When the elementary step HCOOH* ⟶ HCOO* + H* on a Ru(0001) surface precovered with hexafluoroacetylacetonate at 1.3 nm⁻² (1.59 nm² cell, hfac: hexafluoroacetylacetonate) is calculated with harmonic transition-state theory on r²SCAN+rVV10//rev-vdW-DF2 (remark: the same calculation in rev-vdW-DF2 missed its lab check on clean surfaces' barriers; any barrier to entering the layer is left out), the log10 of the reaction probability per collision from the gas (300 °C, if the layer doesn't block it) is 0.0.
We ran ωB97X-D3(BJ) on the reactant complex of the gas-phase insertion SiCl(CH3)3 + SiHCl → CH3Si(CH3)2SiHCl2 (singlet) and found that its Si-Cl distance (bond that the reaction breaks) is 2.13 Å, its Si-Cl Mayer bond order (bond that the reaction breaks) is 0.88, its Si-Si distance (bond that the reaction forms) is 3.79 Å, its Si-Si Mayer bond order (bond that the reaction forms) is 0.03, its Si-Cl distance (bond that the reaction forms) is 2.55 Å and its Si-Cl Mayer bond order (bond that the reaction forms) is 0.40.
When an added Zn atom in a-Si2N2O (charge 0, mean over cells) is calculated with DFT-r2SCAN (remark: not checked against measurements; a learned potential made the glass; the guest binds to a flaw of the glass in some cells; the glass settles at the lowest site, which raises the barrier), the barrier to migrate 10 Å from its lowest site is 2.95 eV.
We ran transition-state theory on HSE06-D3(BJ)//r²SCAN+rVV10 on the reaction GaCl3(g) → GaCl2* + Cl* (dissociative adsorption; GaCl2 goes to the As atom and Cl to the Ga atom) at two bonded surface atoms (bare Ga and bare As) on clean GaAs(110) (1.35 nm² cell) (remark: r2SCAN+rVV10 missed its lab check on barriers) and found that its log10 of the rate constant of crossing the barrier in s⁻¹ (from the adsorbed state, 400 °C) is 7.0, its log10 of the rate constant of crossing the barrier in s⁻¹ (from the adsorbed state, 550 °C) is 8.1 and its log10 of the rate constant of crossing the barrier in s⁻¹ (from the adsorbed state, 700 °C) is 8.8.
When the reaction Si-OH + CH3OH → Si-OCH3 + H2O of one molecule with one Si-OH bond in SiO2 (amorphous, Si:OH = 6:1, model formula Si36O75H6) (at one 1.62 Å bond picked for a low product, with the attacked Si bonded to 4 O, and the leaving O to 1 H and 1 Si at an angle of 115° to the bond, with the molecule beside it, before it reacts) is calculated with r²SCAN+rVV10 (remark: the glass is a bond-switching model), the distance from the attacked Si to the leaving O is 1.61 Å, the distance from the attacked Si to the molecule's O is 3.44 Å, the distance from the molecule's O to the transferred H is 0.97 Å and the distance from the leaving O to the transferred H is 3.02 Å.
We ran RPBE on cubic BAs (F-43m) (in biaxial tension in (110), equal strains in the plane, free along its normal) (remark: not checked against measurements) and found that its ideal biaxial strength (first peak of the true stress) is 23.7 GPa and its engineering biaxial strain at the peak stress is 16 %.
We ran DFT-r2SCAN on an O atom (bonded to 2 In and 1 Ga; 2.50 Å from the defect) at an O vacancy holding one H (charge -1; as H on metal; the missing O was bonded to 2 In and 2 Zn; nearest metals In at 1.7 Å, Zn at 1.9 Å, In at 2.1 Å, Zn at 2.4 Å and Ga at 3.4 Å) in InGaZnO4 (amorphous, quench rate = 3 K/ps) (remark: not checked against measurements; a learned potential made the glass; it may ionize in a larger cell; metals trap two of the electrons, and in HSE06 such forms are almost never as stable as charge +1; without the cell's charged background, about 0.2 eV higher per unit of positive charge; with the core hole its sign may differ) and found that its initial-state O 1s binding-energy shift (relative to its element's mean in the defect-free film) is -0.32 eV and its initial-state O 1s binding-energy shift (relative to the same atom without the defect) is -0.10 eV.
When the cleavage of the Sc–N bond by aqueous OH⁻ in the Sc(OH)F(H2O)-NHSc(OH)2(H2O) cluster model of ScN (3 further explicit waters, etchant at 1 mol/L, hydrolysis) is calculated with r²SCAN-D4/SMD//B3LYP-D4 (remark: this method missed its lab check; includes the metal's uptake of water; the metal may hold too few waters; forms with a further bridge, which can be much lower, were left out), the Gibbs energy of the reactant complex relative to the separated reactants (25 °C) is -92.8 kJ/mol, the Gibbs energy of the transition state relative to the separated reactants (Sc-N breaks and H transfer, 25 °C) is -50.3 kJ/mol and the Gibbs energy of the product complex relative to the separated reactants (25 °C) is -151.3 kJ/mol.
When Cl-substituted ZnSe (F-43m, Se-site dopant fraction 6.25%, dopant concentration 1.4×10²¹ cm⁻³) (periodic array of neutral dopants, at the undoped r2SCAN lattice, no spin-orbit coupling) is calculated with LAK on r²SCAN geometries (remark: not checked against measurements), the shift of the valence band edge on doping (aligned at the host's cores) is -0.126 eV, the spectral weight kept by the valence band edge is 93 %, the share of the valence band edge on Cl is 1.1 %, the shift of the conduction band edge on doping (aligned at the host's cores) is -0.187 eV, the spectral weight kept by the conduction band edge is 97 % and the share of the conduction band edge on Cl is 2.8 %.
When the point defect Pt_Sn in rutile SnO2 (P42/mnm) (charge +1, spin 1/2, about D2h symmetry, nucleus: Sn with 6 O at 2.06 to 2.07 Å, 5.87 Å from the atom with the most spin, mean of 4 alike) is calculated with DFT-HSE06 (remark: the isotropic part lacks core polarization), the principal ¹¹⁹Sn hyperfine value (smallest in size) is 2.19 MHz, the principal ¹¹⁹Sn hyperfine value (middle in size) is 2.39 MHz and the principal ¹¹⁹Sn hyperfine value (largest in size) is 2.40 MHz.
We ran rev-vdW-DF2 on a single Cl atom bound to the Si-terminated tetragonal WSi2(112) slab already carrying 4.8 I adatoms per nm² (1.24 nm² cell) (remark: this method missed its lab check on clean surfaces; the surface itself rearranges; the layer rearranges into a higher form than its reference, and a lower one may exist) and found that its adsorption energy (negative if bound) is -2.84 eV and its change in adsorption energy from the clean surface (positive if weaker) is 0.98 eV.
We ran HSE06 ΔSCF on r²SCAN+rVV10 geometries on a C atom (in C7H6O; bonded to H and 2 C; one of 5 alike) of reacted benzaldehyde (inserted into a surface Si-N bond) on amorphous Si3N4 bearing 4.3 NH2 groups and 4.3 NH groups per square nanometer (coverage 0.86 per nm²) (remark: not checked against measurements; one small patch, and a learned potential made the glass; the surface is metastable, as it has a lower form; other products may be lower) and found that its core-level C 1s binding-energy shift (relative to C bonded to H and 2 C in gaseous benzaldehyde, a mean over 5 such atoms) is -1.15 eV.